| Formula | Case | Theory | Largest antiparallel local magnetic moment (magnitude, within the PAW sphere) [μB] | Largest per-atom magnetic moment, absolute size within its PAW sphere [μB] | Calculated Eg at Γ (71-atom periodic sheet) [eV] |
|---|---|---|---|---|---|
| unsupported single-layer h-BN containing one N monovacancy (V_N) with a single F atom on it | penetration transition state, optimized defect has two distinct faces, one denoted upper | HSE06-D3(BJ) on r²SCAN+rVV10 geometries | 0.37 | 0.37 | 3.05 |